First-principles data

isolated slab with 6 metal-atom layers built from bulk P42/nmc ZrO2 in the (001) orientation, indices for (a, b, c) = (3.6, 3.6, 5.2) Å, 2 HF(ads) per 26 Å² on each side / r2SCAN+rVV10 (remark: not checked against measurements; it may have no barrier to the lower form; only metastable) / spacing between cation layers 1 and 2 (counted from the surface, mean of both faces): 2.787 Å / spacing between cation layers 2 and 3 (counted from the surface, mean of both faces): 2.571 Å / spacing between cation layers 3 and 4 (counted from the surface, mean of both faces): 2.580 Å